Task: estimate the r²SCAN+D3(BJ) result for the (101) surface of Cu2PS4 [I-42m] (13.8 Å film).
Answer: work function Φ 5.85 eV

Task: estimate the rev-vdW-DF2 result for a (1 1 0)-oriented surface of tetragonal TiWN [I4₁md] (6.0 Å film).
Answer: work function Φ 3.80 eV

Task: estimate the HISS result for a (1 1 0)-oriented surface of orthorhombic Nb₃SiN [Cmcm] (12.5 Å film).
Answer: work function Φ 3.71 eV

Q: What does r2SCAN give for a (0 1 0)-oriented surface of orthorhombic Y₂GeAs [Cmcm] (11.1 Å film)?
A: The density of states within about 0.2 eV of the Fermi energy is 0.392 states/eV per atom.

Task: estimate the r²SCAN+rVV10 result for the (11-20) surface of Sr2P [R-3m] (6.7 Å film).
Answer: work function Φ 2.46 eV

Task: estimate the rev-vdW-DF2 result for a neutral Zr-site vacancy (site 2 of 3) in trigonal Hf₅Zr₃C₈ [P3m1] (48-atom cell, from the pure elements) (remark: doubtful: it includes the strain energy of another functional's geometry).
Answer: defect formation enthalpy ΔHf 8.31 eV

Task: estimate the PBEsol result for a (11-20)-oriented surface of hexagonal Mn₄AlSnC₂ [P-6m2] (7.3 Å film) (remark: not the ground state).
Answer: work function Φ 4.31 eV

Q: What does r2SCAN give for a (1 0 0)-oriented surface of tetragonal Sc₂ZrIn [I4/mmm] (13.1 Å film)?
A: The work function Φ is 3.48 eV.

Task: estimate the rVV10 result for trigonal Hf₂Ti₂SSe₇ [P3m1].
Answer: VRH shear modulus G 23.19 GPa, Young's modulus (Voigt–Reuss–Hill average) 57.57 GPa, elastic tensor component C11 111.4 GPa, elastic tensor component C12 25.23 GPa, elastic tensor component C13 14.05 GPa and elastic tensor component C33 42.82 GPa

Q: What does HSE06 give for the (110) surface of TiV2Cr [P4/mmm] (8.3 Å film)?
A: The computed bandgap energy is 0.00 eV.

Q: What does HSE06 give for a neutral Ir-on-Cu antisite defect in cubic Ir₇Cu [Fm-3m] (32-atom cell)?
A: The density of states within about 0.4 eV of the Fermi energy is 0.660 states/eV per atom.

Q: What does r2SCAN give for a Zr-on-vanadium substitution in orthorhombic TaVGe [Pnma] (12.5% Zr)?
A: The density of states within about 0.4 eV of the Fermi energy is 0.402 states/eV per atom.